r²SCAN run on elemental silicon-I, (Ga(Si)–H(i)) defect complex, charge 0, Cs symmetry finished: bond length H-Si (at the defect, 64-site cell, one k-point) = 1.508 Å, net spin moment = 0 μB